Q: What does MN12-SX give for GeSiO$_4$ (space group Cmmm, #65) ((010) plane strained biaxially by +0.8%)?
A: The computed minimum direct energy gap is 5.003 eV.

Task: estimate the DD-r²SCANH result for zinc-blende MgSe (space group F-43m) (+2.25% biaxial strain in the (111) plane, other dimensions held).
Answer: computed minimum direct energy gap 4.163 eV
As measured, unstrained MgSe (zinc blende, F-43m) has a band gap of 4.05 eV (300 K).